compound & space group & case & theory & remark & isotropic hyperfine coupling A$_{iso}$ of the ⁷³Ge nucleus [MHz] & ⁷³Ge dipolar hyperfine constant T (A∥ = a$_{iso}$ + 2T) [MHz] \\
\hline
diamond-cubic Ge & Fd-3m & Co on Ge's site, at the measured lattice, charge -1, spin 1, about C3v symmetry, nucleus: Ge with 4 Ge at 2.44 to 2.46 Å, 3.98 Å from the atom with the most spin, mean of 6 alike & HSE06 & sensitive to the k-mesh; the isotropic part lacks core polarization & -6.22 & -0.35 \\